Simulation summary

compound & space group & system & method & static dielectric constant & lab value \\
\hline
sodium gallium hydride (NaGaH4) & Cmcm, no. 63 & - & r²SCAN & 6.5 & - \\
barium metaphosphate (BaP2O6) & P-31m, no. 162 & on the lattice of RaP2O6 & r²SCAN+D4 & 10.9 & - \\
ordered YTa0.5Nb0.5O4 & P2, no. 3 & - & GGA-PBEsol & 16.8 & - \\
Cs2SrOsO6 & Fm-3m, no. 225 & on the lattice of Rb2SrOsO6 & r²SCAN+D3(BJ) & 12.0 & - \\
RbNaS & F-43m & - & GGA-PBEsol & 8.3 & - \\
CsAsO3 & Pmmn, no. 59 & - & r²SCAN & 8.2 & - \\
magnesium orthosilicate (Mg2SiO4) & P-3m1, no. 164 & - & r²SCAN+D3(BJ)-ATM & 7.3 & Mg2SiO4 (forsterite, Pnma): static permittivity = 6.2 (at 1 MHz) \\
Li2MgI4 & Cmmm, no. 65 & on the lattice of Li2CdI4 & GGA-PBEsol & 11.2 & - \\
scandium niobate (ScNbO4) & F-43m, no. 216 & on the lattice of AlNbO4 & GGA-PBEsol & 5.6 & - \\
yttrium niobate (YNbO4) & C2/m, no. 12 & - & GGA-PBEsol & 106.8 & - \\
NaMg2AlTe4 & I-42m, no. 121 & at 1.5 GPa & GGA-PBEsol & 8.4 & - \\
Na4AuIBrCl & P2/m, no. 10 & -1.6% uniaxial strain along [001] & GGA-PBEsol & 7.6 & - \\